Simulation summary

| Crystal | Space group | Method | Result |
|---|---|---|---|
| rhombohedral Th$_{3}$NpN$_{6}$ | R$\bar{3}$ | r²SCAN | number of electrons in occupied 6d states per Th atom 1.8; occupied Th 6d band center relative to the valence band maximum -2.41 eV; number of electrons in occupied 5f states per Th atom 0.6; occupied Th 5f band center relative to the valence band maximum -1.48 eV; number of electrons in occupied 6d states per Np atom 1.9; occupied Np 6d band center relative to the valence band maximum -2.78 eV |
| orthorhombic Ca$_{3}$Rh$_{2}$Si$_{2}$ | Pbcm | r²SCAN | number of electrons in occupied 4d states per Rh atom 8.7; centre of gravity of the occupied Rh 4d states with respect to the Fermi energy -2.42 eV; number of electrons in occupied 3p states per Si atom 3.5; centre of gravity of the occupied Si 3p states with respect to the Fermi energy -2.45 eV |
| triclinic NH$_{4}$V$_{3}$O$_{7}$ | P$\bar{1}$ | r²SCAN+U+rVV10 | number of electrons in occupied 2p states per N atom 4.2; occupied N 2p band center relative to the valence band maximum -8.83 eV; number of electrons in occupied 1s states per H atom 0.4; occupied H 1s band center relative to the valence band maximum -8.85 eV; number of electrons in occupied 3d states per V atom 3.0; occupied V 3d band center relative to the valence band maximum -4.30 eV |
| monoclinic La$_{5}$Cu$_{2}$Ga$_{5}$ | C2/m | r²SCAN | number of electrons in occupied 4s states per Ga atom 1.2; centre of gravity of the occupied Ga 4s states with respect to the Fermi energy -6.00 eV; number of electrons in occupied 4p states per Ga atom 2.2; centre of gravity of the occupied Ga 4p states with respect to the Fermi energy -1.50 eV |
| hexagonal CrP | P$\bar{6}$m2 | r²SCAN | number of electrons in occupied 3d states per Cr atom 5.5; centre of gravity of the occupied Cr 3d states with respect to the Fermi energy -2.50 eV; number of electrons in occupied 3p states per P atom 3.4; centre of gravity of the occupied P 3p states with respect to the Fermi energy -4.81 eV |
| hexagonal BaLaSi$_{4}$N$_{7}$ | P6$_{3}$mc | r²SCAN | number of electrons in occupied 5p states per Ba atom 5.9; occupied Ba 5p band center relative to the valence band maximum -11.73 eV; number of electrons in occupied 5d states per La atom 1.4; occupied La 5d band center relative to the valence band maximum -2.96 eV; number of electrons in occupied 4f states per La atom 0.3; occupied La 4f band center relative to the valence band maximum -1.58 eV |
| WMo9 | P4/mmm | r²SCAN | number of electrons in occupied 5d states per W atom 4.8; centre of gravity of the occupied W 5d states with respect to the Fermi energy -3.11 eV; number of electrons in occupied 4d states per Mo atom 5.1; centre of gravity of the occupied Mo 4d states with respect to the Fermi energy -2.98 eV |
| orthorhombic La$_{4}$Ge$_{3}$Si | Pmm2 | r²SCAN | number of electrons in occupied 4p states per Ge atom 2.7; centre of gravity of the occupied Ge 4p states with respect to the Fermi energy -2.52 eV; number of electrons in occupied 3p states per Si atom 2.7; centre of gravity of the occupied Si 3p states with respect to the Fermi energy -2.51 eV |